Calculated properties

We ran DFT (LDA) on an As-on-C substitution in AgBC4N4 (P-43m, #215) (substitution level 1/16) and found that its net spin magnetic moment per cell is 1.016 Bohr magnetons and its max. atomic spin moment m_s is 0.180 Bohr magnetons.